With PET-OMat-S (machine-learned potential), we obtain for the (100) face of ordered Ga0.4Al0.6Sb [Imm2, #44] (film thickness 8.7 Å) a surface energy of 0.51 J/m2.
With SCAN, we obtain for a neutral F interstitial in GeSi5 [P3m1, #156] (germanium-rich, 24 atoms/cell) (remark: doubtful: it includes the strain energy of another functional's geometry) a defect formation energy of -1.13 eV.
Calculations on the (010) face of gamma-Y2Si2O7 [P2_1/c, #14] (film thickness 10.8 Å) with DFT-r2SCAN yield a mean distance to the nearest neighbour of 1.731 Å, a distance between the film's outermost nuclei of 9.817 Å and a shortest distance between two atoms of 1.611 Å.
Calculations on GeTiO3 [R-3, #148] with rev-vdW-DF2 yield a hole mass (harmonic mean over directions) of 0.623 m_e.
Calculations on a neutral F interstitial in ordered Ga0.25Sc0.75N [P-43m, #215] (32-atom supercell, referenced to the pure elements) with DFT-PBE (remark: doubtful: it includes the strain energy of another functional's geometry) yield a defect formation energy of -1.13 eV.
With DFT-PBEsol, we obtain for Cs2LiGaHF5 [Cm, #8] a density of 4.349 g/cm³, a mean distance to the nearest neighbour of 2.098 Å, a lattice constant a of 10.60 Å, a lattice constant b of 6.241 Å, a lattice constant c of 5.061 Å and a β of the conventional cell of 90.38 °.
With DFT-r2SCAN, we obtain for Cs6InAs3 [P2_1/m, #11] an energy of formation of -0.58 eV/atom.
Calculations on the (001) face of B1 RbF (film thickness 17.2 Å) with PBE+D3(BJ) yield an ionization energy of 5.68 eV.
With rVV10, we obtain for a nanosheet of 3R-MoSe2 (1 layer thick) a mean distance to the nearest neighbour of 2.568 Å, a height between the outermost atoms of 3.375 Å and a lattice constant a of 3.352 Å.
Calculations on the (110) face of WReB [Fmmm, #69] (film thickness 4.0 Å) with SevenNet-0 (machine-learned potential) yield a surface energy of 2.62 J/m2.
With DFT (LDA), we obtain for Ge incorporated on the Sb sublattice (site 1 of 2) in Ga3AsSb2 [P3m1, #156] (+3% (0001) biaxial strain ({111} of the parent cubic lattice), 1 out of 8 replaced) a substitution energy of 0.58 eV.
With DFT-r2SCAN, we obtain for a nanosheet of CuSnO2 [P4mm, #99] (1 layer thick) (remark: doubtful) a work function of 4.94 eV.
With DFT-PBEsol, we obtain for the (0001) face of rhombohedral Sb (film thickness 14.7 Å) a mean distance to the nearest neighbour of 2.924 Å, a distance between the film's outermost nuclei of 12.62 Å and a shortest distance between two atoms of 2.924 Å.
Calculations on the (100) face of ordered SrHf0.5Ti0.5O3 [I4/m, #87] (film thickness 8.4 Å) with PBE+U (remark: doubtful: it includes the strain energy of another functional's geometry) yield a surface energy of 1.20 J/m2.
Calculations on a neutral Cd vacancy (next to 4 Te) in Cd3SeTe2 [I-4m2, #119] (30-atom supercell, referenced to the pure elements) with DFT-PBEsol yield a defect formation energy of 2.54 eV.
Calculations on Li2CaSiO4 [I-42m] with BLYP+D3(BJ) yield a calculated smallest direct gap of 6.238 eV.
Calculations on the (100) surface of In2GaP3 [I-4m2] (6.1 Å film) with PBE+D3 yield a calculated band gap of 0.54 eV.
Calculations on Pt5Au3 [I4/mmm, #139] with EAM (force field) yield a shear modulus (Hill average) of 46.66 GPa, a Young's modulus (Hill average) of 126.3 GPa, a highest zone-centre vibration of the computed cell of 156.4 cm⁻¹, an energy of mixing from Pt and Au in the Fm-3m structure of 79.70 meV/atom, a Poisson's ratio (Hill average) of 0.353 and a longitudinal speed of sound in a polycrystal of 3.243 km/s.
Calculations on the (100) face of GaB2N3 [Imm2, #44] (film thickness 5.4 Å) with HSE06@PBE yield a calculated smallest direct gap of 3.984 eV.
With DFT-PBE, we obtain for the (11-20) face of ordered Ga0.5Al0.5P0.75As0.25 [R3m, #160] (film thickness 7.9 Å) an electron affinity of 4.17 eV.
Calculations on ordered Sc0.25In0.5Al0.25N [Cmmm, #65] with DFT-PBEsol yield a lattice constant a of 6.323 Å, a lattice constant b of 8.938 Å and a lattice constant c of 3.178 Å.
When Ge (Fd-3m) is measured, the longitudinal speed of sound is 5400 m/s (low frequency), the transverse speed of sound is 3.1 km/s (293 K) and the Debye temperature is 360 K (3-layer polytype, calorimetric, fitted where Cm = half of 3R). With GFN1-xTB (tight binding), we obtain for diamond-cubic Ge [Fd-3m, #227] a longitudinal speed of sound in a polycrystal of 4.711 km/s, a transverse speed of sound in a polycrystal of 2.451 km/s and an elastic Debye temperature of 281.5 K.
With MACE-MPA-0 (machine-learned potential), we obtain for the (100) face of Ni3Sn [Pmmn, #59] (film thickness 8.4 Å) a surface energy of 1.54 J/m2.
With DFT (LDA), we obtain for Ta2VCN2 [Amm2, #38] a volume of 10.8 Å³/atom.